Computed values

At the harmonic transition-state theory on RPBE//rev-vdW-DF2 level, H elimination from adsorbed Ru(dmpd)2, Ru(dmpd)2* → Ru(CH3C(CH)CHC(CH2)CH3)(dmpd)* + H*, on Ru(0001) at a NH precoverage of 7.5 nm⁻² (1.59 nm² cell, dmpd: 2,4-dimethylpentadienyl) (remark: the layer has a lower arrangement that the search missed; may be too fast, as any rise to the separated fragments isn't counted) shows a log10 of the reaction probability per collision from the gas (300 °C, if the layer doesn't block it) of -32.1.
According to harmonic transition-state theory on r2SCAN+rVV10//rev-vdW-DF2, the reaction N2H4* → NH2NH* + H* on Mo(321) precovered with 10.8 F per nm² (1.11 nm² cell) (remark: the same calculation in rev-vdW-DF2 missed its lab check on clean surfaces' barriers; any barrier to entering the layer is left out) has a log10 of the reaction probability per collision from the gas (300 °C, if the layer doesn't block it) of 0.0.
At the harmonic transition-state theory on rev-vdW-DF2 level, the reaction N2H4* → 2 NH2* on Ir(211) precovered with 1.6 (EtCp) per nm² (1.82 nm² cell) (remark: this method missed its lab check on clean surfaces' barriers; any barrier to entering the layer is left out) shows a log10 of the reaction probability per collision from the gas (300 °C, if the layer doesn't block it) of 0.0.